Calculated properties

crystal; symmetry; method; ratio of the best axis's peak power factor with electrons at 600 K to the worst axis's at that doping; ratio of the best axis's peak power factor with holes at 600 K to the worst axis's at that doping; complexity factor with 10²¹ holes per cm³ at 600 K
SrCdO2; I41/amd; Boltzmann transport at a constant relaxation time (r2SCAN's bands fitted to HSE06's, with spin-orbit coupling); 1.4; 1.7; 10.3